DFT results

| formula | space group | theory | remark | result |
|---|---|---|---|---|
| La4Y4SnGe3S2 | Amm2 | MACE-MPA-0 (machine-learned potential) | without LO-TO splitting | highest optical phonon frequency at Γ 435 cm⁻¹ |
| Sn2ZrSe5Te | P3m1 | LDA+SOC | - | calculated band-gap energy 0.0 eV |